Simulation summary

Calculations on SnSiO4 (space group I41md) with vdW-DF2 yield a CBM effective mass of 0.30 m_0. Calculations on the strontium gadolinium indium arsenide Sr$_{11}$Gd$_{3}$In$_{3}$As$_{12}$ (space group R3, rhombohedral) with PBE+U yield an E$_{form}$ of -1.0 eV per atom. With DFT-r2SCAN, we obtain for spinel zinc aluminum sulfide a lowest zone-center optical phonon frequency (negative if imaginary) of 126.3 cm⁻¹. Calculations on the Au-Cu-In compound Au$_{2}$CuIn (space group P4/mmm, tetragonal) (+3% biaxial strain in the (001) plane) with DFT-PBE yield a DOS near E$_{F}$ (about ±0.2 eV) of 0.292 states/eV per atom, an average band velocity magnitude at E$_{F}$ of 11.61 10⁵ m/s, an E(ε) − E(0) of 4.429 meV per atom and an average in-plane stress (tensile positive) of 1.141 GPa.